HSE gives neutral interstitial niobium in rhombohedral Ti₂TaNbC₃ (space group R3m) (pure-element reservoirs, 28-atom supercell) (remark: doubtful: it includes the strain energy of another functional's geometry) a defect formation enthalpy ΔH_f of 4.86 eV.
SevenNet-0 (machine-learned potential) predicts that a neutral phosphorus vacancy in hexagonal EuAgP (space group P6₃/mmc) (pure-element reservoirs, 24-atom supercell) has a defect formation enthalpy ΔH_f of 2.44 eV.
HSE predicts that a neutral silicon vacancy in tetragonal Tl₂MnSiSe₄ (space group I-42m) (pure-element reservoirs, 32-atom supercell) (remark: not the ground state; doubtful: it includes the strain energy of another functional's geometry) has a defect formation enthalpy ΔH_f of 5.57 eV.
SevenNet-l3i5 (machine-learned potential) gives neutral antisite titanium on the rhodium sublattice in tetragonal Ti₂Fe₂IrRhAl₂ (space group P-4m2) (pure-element reservoirs, 32-atom supercell) a defect formation enthalpy ΔH_f of 1.83 eV.
r²SCAN gives a neutral iron vacancy in α-FeSO₄ (pure-element reservoirs, 36-atom supercell) (remark: doubtful) a defect formation enthalpy ΔH_f of 1.23 eV.
rev-vdW-DF2 predicts that a neutral carbon vacancy (next to 4 Si) in triclinic Sn₃Si₅C₂Ge₆ (space group P1) (pure-element reservoirs, 32-atom supercell) (remark: doubtful: it includes the strain energy of another functional's geometry) has a defect formation enthalpy ΔH_f of -0.60 eV.
PET-OMat-S (machine-learned potential) gives neutral antisite titanium on the molybdenum sublattice in hexagonal TiTaMo₂Co₁₂ (space group P-6m2) (pure-element reservoirs, 48-atom supercell) a defect formation enthalpy ΔH_f of -0.75 eV.
GGA-PBEsol predicts that a neutral iridium vacancy (site 1 of 3) in trigonal Sc₃Ir₂Co (space group P-3m1) (pure-element reservoirs, 36-atom supercell) has a defect formation enthalpy ΔH_f of 2.44 eV.
HSE predicts that a neutral Li vacancy in Rb2LiLuCl6 (space group Fm-3m) (40-atom cell, from the pure elements) (remark: doubtful: it includes the strain energy of another functional's geometry) has a defect formation enthalpy ΔH_f of 5.63 eV.
HSE predicts that a neutral molybdenum vacancy (site 1 of 3) in trigonal TaMo₃S₇Te (space group P3m1) (pure-element reservoirs, 36-atom supercell) (remark: doubtful: it includes the strain energy of another functional's geometry) has a defect formation enthalpy ΔH_f of 4.67 eV.
r²SCAN gives a neutral gold vacancy in cubic Mg₂RhAu (space group Fm-3m) (pure-element reservoirs, 32-atom supercell) a defect formation enthalpy ΔH_f of 1.53 eV.
MS-B86bl predicts that neutral antisite vanadium on the tantalum sublattice (site 2 of 2) in hexagonal Ta₃VN₄ (space group P-6m2) (pure-element reservoirs, 32-atom supercell) has a defect formation enthalpy ΔH_f of -0.07 eV.
GGA-PBEsol predicts that neutral copper at an interstitial site in orthorhombic TlIn₄I₅ (space group Immm) (pure-element reservoirs, 30-atom supercell) has a defect formation enthalpy ΔH_f of 1.87 eV.
HSE gives neutral antisite aluminum on the platinum sublattice in hexagonal Ca₂PtAl₃ (space group P6₃/mmc) (pure-element reservoirs, 36-atom supercell) (remark: doubtful: it includes the strain energy of another functional's geometry) a defect formation enthalpy ΔH_f of 2.52 eV.
r2SCAN+D3(BJ) gives a neutral lanthanum vacancy (site 1 of 2) in trigonal La₂Y₃LuO₉ (space group P3m1) (pure-element reservoirs, 45-atom supercell) (remark: doubtful: it includes the strain energy of another functional's geometry) a defect formation enthalpy ΔH_f of 13.92 eV.
DFT-LDA gives neutral antisite cadmium on the tin sublattice (site 2 of 3) in monoclinic CdSn₃O₄ (space group P2₁/m) (pure-element reservoirs, 32-atom supercell) (remark: doubtful: it includes the strain energy of another functional's geometry) a defect formation enthalpy ΔH_f of 1.72 eV.
GGA-PBEsol gives a neutral O interstitial in Nb3Ru5B2 (space group P4/mbm) (40-atom cell, from the pure elements) a defect formation enthalpy ΔH_f of -0.78 eV.
DFT-LDA predicts that a neutral sulfur vacancy (site 3 of 3) in monoclinic Pb₈S₅SeTe₂ (space group P2/m) (pure-element reservoirs, 32-atom supercell) (remark: doubtful: it includes the strain energy of another functional's geometry) has a defect formation enthalpy ΔH_f of 2.74 eV.
r²SCAN predicts that a neutral Se interstitial in Pt2SSe2Te (space group Pm) (24-atom cell, from the pure elements) (remark: doubtful: it includes the strain energy of another functional's geometry) has a defect formation enthalpy ΔH_f of 2.51 eV.
AM05 predicts that neutral interstitial platinum in tetragonal PtAu₂ (space group I4/mmm) (27-site supercell, μ_Au at the Au-rich limit) (remark: doubtful: it includes the strain energy of another functional's geometry) has a defect formation enthalpy ΔH_f of 5.15 eV.
GGA-PBEsol predicts that a neutral B vacancy in CaRu2Zn2B (space group P4/mmm) (24-atom cell, from the pure elements) has a defect formation enthalpy ΔH_f of 2.28 eV.
r²SCAN gives a neutral scandium vacancy in tetragonal Sc₂CoNiGa₁₀ (space group P4/mmm) (pure-element reservoirs, 28-atom supercell) a defect formation enthalpy ΔH_f of 2.47 eV.
optPBE-vdW predicts that neutral hydrogen at an interstitial site in tetragonal ordered W₀.₃₇₅Mo₀.₆₂₅ (space group P4mm) (32-site supercell, μ_W at the W-rich limit) (remark: doubtful: it includes the strain energy of another functional's geometry) has a defect formation enthalpy ΔH_f of 0.85 eV.
MACE-MPA-0 (machine-learned potential) predicts that a neutral tellurium vacancy (next to 4 Cd) in trigonal Cd₅HgSe₄Te₂ (space group P3m1) (pure-element reservoirs, 36-atom supercell) has a defect formation enthalpy ΔH_f of 2.43 eV.